[one-shot HSE06 on r2SCAN+rVV10 orbitals and geometries] polar o-phase (Pca21) HfO2 (101) film with 8 layers of metal ions and vacuum on both sides, polar axis: c, surface substitution: one O by 2 F, substitutions per face: 2, cell area: 36 Å² (remark: not checked against measurements; it may have no barrier to the lower form; only metastable): Δ(E_vac − E_VBM) relative to the bare film (bulk VBM, mean of the two faces) = 2.42 eV